Computed values

Task: estimate the DD-r²SCAN result for Zn on Ti's site in tetragonal SrTiO3 in I4/mcm (net spin 1 μB at charge -1 and 0 μB at charge -2) (remark: one charge is never the lowest (negative U); depends on the cell's size; the host itself traps this carrier about as well; may include a distortion of the host itself).
Answer: transition level above valence band (-1/-2) 0.52 eV and transition level below conduction band (-1/-2) 3.23 eV

Task: estimate the DD-RSH-CAM result for Au_Al in ordered Ga0.25Al0.75P in P-43m (chemically ordered alloy) (remark: spin-orbit coupling matters here, and is left out; less sure for a partly filled d or f shell).
Answer: transition level above valence band (+1/0) 0.35 eV, transition level below conduction band (+1/0) 2.11 eV, transition level above valence band (0/-1) 1.03 eV, transition level below conduction band (0/-1) 1.43 eV, transition level above valence band (-1/-2) 1.48 eV and transition level below conduction band (-1/-2) 0.99 eV

Q: What does HSE06 give for Ba_La in hexagonal lanthanum sesquioxide in P-3m1 (remark: r2SCAN misplaces the host's 4f levels; the host's gap may be too narrow; not checked against measurements)?
A: The transition level above valence band (+1/-1) is 1.09 eV and the transition level below conduction band (+1/-1) is 4.14 eV.

Task: estimate the DD-r²SCAN result for the N_O-V_O associate in β-gallium sesquioxide (4-fold Ga-coordinated O site (mean distance 2.01 Å) and 3-fold Ga-coordinated O site (mean distance 1.87 Å), total magnetic moment 0 μB for q = +3 and 1 μB for q = +2) (remark: the pair isn't bound at some charges).
Answer: transition level above valence band (+3/+2) 1.40 eV and transition level below conduction band (+3/+2) 4.14 eV